DFT-r2SCAN gives cubic GeMo in Pm$\bar{3}$m, No. 221 a computed electronic band gap of 0.00 eV. DFT-HSE06 predicts that monoclinic Al$_3$Ba$_2$InSe$_4$Te$_4$ in Pm, No. 6 has a computed electronic band gap of 2.62 eV. revM06 gives trigonal CdHgSeTe in P3m1, No. 156 a computed electronic band gap of 1.57 eV. BEEF-vdW predicts that Zr2TiTe2 in Cmcm has a computed electronic band gap of 0.00 eV. DFT-HSE06 predicts that rhombohedral CIrV$_2$ in R3m, No. 160 (uniaxial strain ε = +0.5% along [11$\bar{2}$0]) has a computed electronic band gap of 0.00 eV. WC gives tetragonal As$_2$BaCdCu in I$\bar{4}$m2, No. 119 a computed electronic band gap of 0.00 eV. r2SCAN+D3(BJ) gives triclinic ClCsHORb in P1, No. 1 a computed electronic band gap of 3.82 eV. DFT-HSE06 gives trigonal Ag$_3$C$_6$CoN$_6$ in P$\bar{3}$1m, No. 162 a computed electronic band gap of 4.87 eV.